Q: What does r²SCAN give for HfCu2Te2Se [C2/m, No. 12]?
A: The rms vibrational amplitude of copper along a single axis at T = 0 K is 0.050 Å, the rms vibrational amplitude of hafnium along a single axis at T = 0 K is 0.033 Å, the rms vibrational amplitude of tellurium along a single axis at T = 0 K is 0.037 Å and the rms vibrational amplitude of selenium along a single axis at T = 0 K is 0.041 Å.

Task: estimate the r2SCAN+U result for LiVO(PO4) [Pnma].
Answer: rms vibrational amplitude of lithium along a single axis at T = 0 K 0.092 Å, rms vibrational amplitude of vanadium along a single axis at T = 0 K 0.037 Å, rms vibrational amplitude of phosphorus along a single axis at T = 0 K 0.038 Å and rms vibrational amplitude of oxygen along a single axis at T = 0 K 0.057 Å

Q: What does r²SCAN give for fluorite-type Sn2Pt [Fm-3m, No. 225]?
A: The rms vibrational amplitude of platinum along a single axis at T = 0 K is 0.034 Å and the rms vibrational amplitude of tin along a single axis at T = 0 K is 0.037 Å.

Task: estimate the r²SCAN result for YNiIn2 [Cmcm].
Answer: rms vibrational amplitude of yttrium along a single axis at T = 0 K 0.041 Å, rms vibrational amplitude of nickel along a single axis at T = 0 K 0.045 Å and rms vibrational amplitude of indium along a single axis at T = 0 K 0.038 Å

Q: What does r2SCAN+rVV10 give for CaSnI4 [C2/m]?
A: The rms vibrational amplitude of calcium along a single axis at T = 0 K is 0.059 Å, the rms vibrational amplitude of tin along a single axis at T = 0 K is 0.049 Å and the rms vibrational amplitude of iodine along a single axis at T = 0 K is 0.048 Å.

Task: estimate the r²SCAN result for ZnMg2O3 [P-3m1, No. 164].
Answer: rms vibrational amplitude of magnesium along a single axis at T = 0 K 0.047 Å, rms vibrational amplitude of zinc along a single axis at T = 0 K 0.040 Å and rms vibrational amplitude of oxygen along a single axis at T = 0 K 0.052 Å

Q: What does r2SCAN+rVV10 give for Ba2GeSe4 [Ama2, No. 40]?
A: The rms vibrational amplitude of barium along a single axis at T = 0 K is 0.046 Å, the rms vibrational amplitude of germanium along a single axis at T = 0 K is 0.043 Å and the rms vibrational amplitude of selenium along a single axis at T = 0 K is 0.048 Å.

Q: What does r²SCAN give for HgCuAgSiSe4 [I-4, No. 82]?
A: The rms vibrational amplitude of silver along a single axis at T = 0 K is 0.055 Å, the rms vibrational amplitude of copper along a single axis at T = 0 K is 0.056 Å, the rms vibrational amplitude of mercury along a single axis at T = 0 K is 0.047 Å, the rms vibrational amplitude of silicon along a single axis at T = 0 K is 0.049 Å and the rms vibrational amplitude of selenium along a single axis at T = 0 K is 0.045 Å.

Task: estimate the r²SCAN result for Cu2PO4F [C2/c, No. 15].
Answer: rms vibrational amplitude of copper along a single axis at T = 0 K 0.045 Å, rms vibrational amplitude of phosphorus along a single axis at T = 0 K 0.038 Å, rms vibrational amplitude of oxygen along a single axis at T = 0 K 0.057 Å and rms vibrational amplitude of fluorine along a single axis at T = 0 K 0.066 Å

Q: What does r²SCAN give for Ga2SeS2 [Cc, No. 9]?
A: The rms vibrational amplitude of gallium along a single axis at T = 0 K is 0.045 Å, the rms vibrational amplitude of selenium along a single axis at T = 0 K is 0.043 Å and the rms vibrational amplitude of sulfur along a single axis at T = 0 K is 0.055 Å.

Q: What does r2SCAN+rVV10 give for CdBa2S3 [Pnma, No. 62]?
A: The rms vibrational amplitude of barium along a single axis at T = 0 K is 0.040 Å, the rms vibrational amplitude of cadmium along a single axis at T = 0 K is 0.042 Å and the rms vibrational amplitude of sulfur along a single axis at T = 0 K is 0.055 Å.

Q: What does r²SCAN give for Mo2InCuO8 [C2/c, No. 15]?
A: The rms vibrational amplitude of copper along a single axis at T = 0 K is 0.047 Å, the rms vibrational amplitude of indium along a single axis at T = 0 K is 0.034 Å, the rms vibrational amplitude of molybdenum along a single axis at T = 0 K is 0.033 Å and the rms vibrational amplitude of oxygen along a single axis at T = 0 K is 0.056 Å.

Q: What does r2SCAN+rVV10 give for Ca3SbP [Pnma, No. 62]?
A: The rms vibrational amplitude of calcium along a single axis at T = 0 K is 0.058 Å, the rms vibrational amplitude of antimony along a single axis at T = 0 K is 0.045 Å and the rms vibrational amplitude of phosphorus along a single axis at T = 0 K is 0.052 Å.

Q: What does r2SCAN+rVV10 give for LaAg3(CN)6·3H2O [P6_3/mcm, No. 193]?
A: The rms vibrational amplitude of silver along a single axis at T = 0 K is 0.053 Å, the rms vibrational amplitude of lanthanum along a single axis at T = 0 K is 0.036 Å, the rms vibrational amplitude of carbon along a single axis at T = 0 K is 0.075 Å, the rms vibrational amplitude of oxygen along a single axis at T = 0 K is 0.088 Å, the rms vibrational amplitude of nitrogen along a single axis at T = 0 K is 0.079 Å and the rms vibrational amplitude of hydrogen along a single axis at T = 0 K is 0.162 Å.

Q: What does r²SCAN give for germanium(IV) nitride [P31c, No. 159]?
A: The rms vibrational amplitude of germanium along a single axis at T = 0 K is 0.033 Å and the rms vibrational amplitude of nitrogen along a single axis at T = 0 K is 0.052 Å.

Task: estimate the r²SCAN result for PtSrSbO6 [P312, No. 149].
Answer: rms vibrational amplitude of strontium along a single axis at T = 0 K 0.042 Å, rms vibrational amplitude of platinum along a single axis at T = 0 K 0.028 Å, rms vibrational amplitude of antimony along a single axis at T = 0 K 0.033 Å and rms vibrational amplitude of oxygen along a single axis at T = 0 K 0.058 Å

Task: estimate the r²SCAN result for SnNa8P4 [Fd-3m, No. 227].
Answer: rms vibrational amplitude of sodium along a single axis at T = 0 K 0.076 Å, rms vibrational amplitude of tin along a single axis at T = 0 K 0.040 Å and rms vibrational amplitude of phosphorus along a single axis at T = 0 K 0.057 Å

Task: estimate the r²SCAN result for AlNdGe2O7 [P2_1/c, No. 14].
Answer: rms vibrational amplitude of neodymium along a single axis at T = 0 K 0.031 Å, rms vibrational amplitude of aluminum along a single axis at T = 0 K 0.043 Å, rms vibrational amplitude of germanium along a single axis at T = 0 K 0.034 Å and rms vibrational amplitude of oxygen along a single axis at T = 0 K 0.056 Å

Task: estimate the r2SCAN+rVV10 result for Ce3LiNa4Se8 [R-3m, No. 166].
Answer: rms vibrational amplitude of sodium along a single axis at T = 0 K 0.074 Å, rms vibrational amplitude of lithium along a single axis at T = 0 K 0.127 Å, rms vibrational amplitude of cerium along a single axis at T = 0 K 0.037 Å and rms vibrational amplitude of selenium along a single axis at T = 0 K 0.047 Å

Q: What does r2SCAN+U give for FeEuTeO6 [P-31c, No. 163]?
A: The rms vibrational amplitude of europium along a single axis at T = 0 K is 0.033 Å, the rms vibrational amplitude of iron along a single axis at T = 0 K is 0.039 Å, the rms vibrational amplitude of tellurium along a single axis at T = 0 K is 0.029 Å and the rms vibrational amplitude of oxygen along a single axis at T = 0 K is 0.056 Å.

Q: What does r²SCAN give for AgCaAsO4 [Cmcm, No. 63]?
A: The rms vibrational amplitude of silver along a single axis at T = 0 K is 0.050 Å, the rms vibrational amplitude of calcium along a single axis at T = 0 K is 0.049 Å, the rms vibrational amplitude of arsenic along a single axis at T = 0 K is 0.036 Å and the rms vibrational amplitude of oxygen along a single axis at T = 0 K is 0.062 Å.

Q: What does r²SCAN give for Al8Fe4Eu [I4/mmm, No. 139]?
A: The rms vibrational amplitude of europium along a single axis at T = 0 K is 0.033 Å, the rms vibrational amplitude of iron along a single axis at T = 0 K is 0.040 Å and the rms vibrational amplitude of aluminum along a single axis at T = 0 K is 0.051 Å.

Q: What does r2SCAN+U give for MnSn2O6 [P42/mnm]?
A: The rms vibrational amplitude of manganese along a single axis at T = 0 K is 0.033 Å, the rms vibrational amplitude of tin along a single axis at T = 0 K is 0.029 Å and the rms vibrational amplitude of oxygen along a single axis at T = 0 K is 0.053 Å.

Q: What does r²SCAN give for NiLaSi [I4_1md, No. 109]?
A: The rms vibrational amplitude of lanthanum along a single axis at T = 0 K is 0.038 Å, the rms vibrational amplitude of nickel along a single axis at T = 0 K is 0.047 Å and the rms vibrational amplitude of silicon along a single axis at T = 0 K is 0.053 Å.